Calculated properties

monoclinic ordered Sr0.4Ca0.6O in C2/m by r²SCAN → formation enthalpy -3.09 eV atom⁻¹
orthorhombic Si2CO6 in Ima2 by r²SCAN+rVV10 → formation enthalpy -2.48 eV atom⁻¹
triclinic MgTi3O4 in P-1 by r²SCAN+U → theoretical density 4.49 g/cc, decomposition energy (negative if stable) 44 meV/atom
orthorhombic Sc2Ir5AlB2 in Pmmm by r²SCAN → magnetization M 0.00 Bohr magnetons per atom
TaMnSi2 in P21 by r²SCAN → theoretical density 8.39 g/cc, decomposition energy (negative if stable) 191 meV/atom, cohesion energy 5.41 eV atom⁻¹, total DOS at the Fermi energy 0.33 per eV per atom
tetragonal LaFe2Si2 in I4/mmm by r²SCAN → saturation magnetization 0.00 T, magnitude of the spin polarisation of the Fermi-level density of states 0.00 %, energetic preference for ferromagnetism over the lowest-lying alternative ordering -11.7 meV per magnetic atom
D019 WCo3 in P63/mmc, (0001) surface by r²SCAN → specific surface energy 2.81 J/m²
orthorhombic CaSc2Ni in Pmc21 by r²SCAN → formation enthalpy -0.23 eV atom⁻¹
Cu3As2 in C2/m by r²SCAN+rVV10 → theoretical density 7.04 g/cc, cohesion energy 3.66 eV atom⁻¹, total DOS at the Fermi energy 0.255 per eV per atom
orthorhombic BaSn2O5 in Cmmm by r²SCAN → formation enthalpy -2.12 eV atom⁻¹
monoclinic LiCuMgCrO4 in Cm by r²SCAN+U (remark: the magnetic order is undecided) → magnetization M 0.00 Bohr magnetons per atom
monoclinic Ni2TiSiO6 in P21/c by r²SCAN+U → formation enthalpy -2.37 eV atom⁻¹